Computed values

1. a-In–Ga–Zn–O with cation ratio In:Ga:Zn = 1:2:1, O atom (bonded to 2 In and 1 Ga; 3.89 Å from the defect) at interstitial H (charge -1; as a hydroxyl; nearest metals Zn at 2.3 Å, Zn at 2.4 Å, Ga at 2.5 Å, In at 2.7 Å and In at 3.0 Å): r2SCAN meta-GGA (remark: not checked against measurements; a learned potential made the glass; metals trap two of the electrons, and in HSE06 such forms are almost never as stable as charge +1; without the cell's charged background, about 0.2 eV higher per unit of positive charge; with the core hole its sign may differ) O 1s XPS binding energy shift (initial-state approximation) referenced to the mean of all O sites in the defect-free film -0.42 eV, O 1s binding energy shift without final-state effects, relative to the same atom in the absence of the defect -0.03 eV
2. a-InGaZnO4 at a low density of 5.24 g/cm³, O atom (bonded to 2 In, 1 Ga and 1 Zn at 1.85 to 2.25 Å), defect-free, quenched sample 7: HSE06 on r2SCAN geometries (remark: such values missed their lab check; a learned potential made the glass) ¹⁷O quadrupolar coupling constant C_Q -2.07 MHz
3. 4H-SiC, complex of N replacing C and an interstitial H atom, 4H polytype, charge +1, spin 1/2, on the quasi-cubic site of C, about Cs symmetry: PBEsol on HSE06 geometries (remark: this charge is never the stable one) sum of C atomic spin populations 0.38 electrons, sum of H atomic spin populations 0.40 electrons, sum of N atomic spin populations 0.02 electrons, sum of Si atomic spin populations 0.20 electrons
4. a-In–Ga–Zn–O with cation ratio In:Ga:Zn = 1:1:2, O atom (of those within 4 Å) whose 1s level changes most at an O vacancy (charge 0): r2SCAN with half a core hole (remark: such values missed their lab check; a learned potential made the glass; some sites may ionize in a larger cell; some sites aren't minima in HSE06; some sites include a lasting rearrangement of the glass) average oxygen K-edge X-ray absorption threshold of 16 sites, taken where the cross section reaches 0.25 Mb with 1 eV broadening and calibration against the measured peak of ZnO 531.73 eV, lower end of the range of oxygen K-edge onsets across 16 sites (defined at 0.25 Mb, 1 eV spectral broadening, energy axis calibrated with the measured ZnO peak) 530.56 eV, onset energy E_onset of the O K absorption edge at 0.25 Mb (largest of 16 site values, 1 eV broadening, calibrated against the measured ZnO peak) 532.63 eV, 1σ scatter of the O K-edge XAS onset over 16 sites 0.55 eV, centroid of the O K-edge X-ray absorption spectrum between 528 and 548 eV, broadened by 1 eV, aligned to the experimental peak of ZnO and averaged over 16 sites 538.65 eV, normalized first moment of the O K-edge XAS over 528–548 eV (1 eV broadening, energy axis aligned to the experimental ZnO peak, lowest of 16 sites) 538.15 eV
5. hydroxylated m-ZrO2(-111), bridging OH coverage 4.5 nm⁻², HfI4 adsorbed, 1.33 nm² cell, gas at 10 Pa: transition-state theory on rev-vdW-DF2//r2SCAN+rVV10 (remark: not checked against measurements; includes a rearrangement of the surface) log10(θ) at adsorption-desorption equilibrium for the intact molecule, 250 °C, reactions ignored 0.0
6. adsorbed SiH4 + adsorbed Cl → adsorbed SiH3 + adsorbed HCl on Si-terminated CoSi2(111): harmonic transition-state theory on r2SCAN+rVV10//rev-vdW-DF2 (remark: the same calculation in rev-vdW-DF2 missed its lab check on barriers; only an estimate, as no saddle converged) log10 of the backward rate constant in site⁻¹ s⁻¹ at 300 °C and unit coverages 8.6
7. bare, unpassivated (0001) surface of the α polymorph of Al2O3, N atom (bonded to 2 C and Hf) of intact adsorbed Hf(NEtMe)4, coverage 0.73 per nm²: PBEsol ΔSCF on r2SCAN+rVV10 geometries (remark: its lab check passed, but had no case like this) binding energy Eb of the nitrogen 1s level with respect to the vacuum level of the surface without adsorbates (calibrated to one measured line) 402.75 eV
8. β-phase Si3N4 (0001) surface with areal densities of 6.0 NH2/nm² and 6.0 NH/nm², band of the rock of NH2 bonded to Si (3 modes per cell) at the reacting site after the step N-H* + Hf(MeCp)2Me(OMe) → N-Hf(MeCp)2(OMe)* + CH4, 1.5 nm² cell: r2SCAN+rVV10 (remark: not checked against measurements; the product may have lower forms) surface-normal component of the infrared intensity per cell 6.4 km/mol